Simulation summary

crystal  space group  case  functional  remark  result
In7N3P3As  Cm, No. 8  -  r2SCAN+SOC  -  energy of formation -0.14 eV/atom
K2CuPbN6O12  Fmmm  neutral Pb-on-K antisite, 44-atom cell, from the pure elements  DFT-HSE06  doubtful: it includes the strain energy of another functional's geometry  defect formation energy 2.91 eV
La4Pd4Zn3Sn  Pm, No. 6  -  PET-MAD-S 1.6 (machine-learned potential)  -  transverse speed of sound in a polycrystal 1.514 km/s; elastic Debye temperature 180.6 K
Sn3PS4F3  R3, No. 146  -  DFT-PBEsol  -  lattice constant a 12.47 Å; lattice constant c 5.541 Å